Computed values

[r²SCAN] lead(IV) chloride (I-42m) (remark: doubtful: it includes the strain energy of another functional's geometry): E_f = -0.8 eV per atom